Calculated properties

compound & case & theory & shortest bond length Zr-O [Å] & longest bond length Zr-O [Å] & bond length Zr-I (to the adsorbate) [Å] \\
\hline
pristine monoclinic ZrO$_2$($\bar{1}$11) & surface Zr atom (bonded to 6 O, and to I of the adsorbate; 1.4 Å below the adsorbate-free surface's top heavy atom; one of 4 alike) beside intact adsorbed HfI4, adsorbate coverage of 0.75 per nm² & r2SCAN+rVV10 & 2.10 & 2.20 & 3.06 \\